Calculated properties

| Formula | Symmetry | Case | Functional | Remark | Result |
|---|---|---|---|---|---|
| Ru_i in CDO (SiCOH), CH3/Si = 2/3 | - | charge +2, mean over cells' lowest sites | r²SCAN | this method missed its lab check; the glass is a bond-switching model | distance from Ru to its nearest atom 2.18 Å |
| ruthenium interstitial in amorphous TiO2 | - | charge 0, mean over cells' lowest sites | r²SCAN | this method missed its lab check; a learned potential made the glass | distance from Ru to its nearest atom 1.99 Å |
| ruthenium interstitial in amorphous Hf2Si2O5N2 | - | charge -1, mean over cells' lowest sites | r²SCAN | this method missed its lab check; a learned potential made the glass | distance from Ru to its nearest atom 2.15 Å |
| ruthenium interstitial in amorphous Y2Si2O7 | - | charge 0, mean over cells' lowest sites | r²SCAN | this method missed its lab check; a learned potential made the glass | distance from Ru to its nearest atom 2.08 Å |
| aluminum (Al) | Fm-3m | Ru_Al at the 60° 1/2⟨110⟩ dislocation, Burgers vector 1/2⟨110⟩, line along ⟨110⟩, glide plane (111), one defect per 8.5 Å of line | PBEsol | - | distance from Ru to its nearest atom (in the bulk) 2.75 Å; Löwdin charge of Ru (in the bulk) 0.21 e |
| Ta | Im-3m | Ru on Ta's site at the 1/2⟨111⟩ screw dislocation, Burgers vector 1/2⟨111⟩, line along ⟨111⟩, one defect per 8.5 Å of line | PBEsol | - | distance from Ru to its nearest atom (at the core) 2.72 Å; Löwdin charge of Ru (at the core) 0.19 e; distance of its best site from the core's centre 5.8 Å; excess Voronoi volume of its best site in the clean core -0.3 % |
| ruthenium interstitial in amorphous Al3O3N | - | charge +1, mean over cells' lowest sites | r²SCAN | this method missed its lab check; a learned potential made the glass | distance from Ru to its nearest atom 2.12 Å |
| ruthenium interstitial in amorphous AlN | - | charge -1, mean over cells' lowest sites | r²SCAN | this method missed its lab check; a learned potential made the glass | distance from Ru to its nearest atom 2.09 Å |
| additional Ru atom in F-doped silica glass (SiOF) with 7% F | - | charge +3, mean over cells' lowest sites | r²SCAN | this method missed its lab check; the glass is a bond-switching model | distance from Ru to its nearest atom 2.03 Å |
| rhodium metal (Rh) | Fm-3m | substitutional Ru on the Rh site at the 1/2⟨110⟩ edge dislocation, Burgers vector 1/2⟨110⟩, line along ⟨112⟩, glide plane (111), one defect per 9.3 Å of line | PBEsol | - | distance from Ru to its nearest atom (at the core) 2.56 Å; Löwdin charge of Ru (at the core) 0.18 e; distance of its best site from the core's centre 4.8 Å; excess Voronoi volume of its best site in the clean core -3.2 % |
| ruthenium interstitial in amorphous Nb2O5 | - | charge +3, mean over cells' lowest sites | r²SCAN | this method missed its lab check; a learned potential made the glass | distance from Ru to its nearest atom 1.96 Å |
| ruthenium interstitial in amorphous MgSiO3 | - | charge +2, mean over cells' lowest sites | r²SCAN | this method missed its lab check; a learned potential made the glass | distance from Ru to its nearest atom 2.02 Å |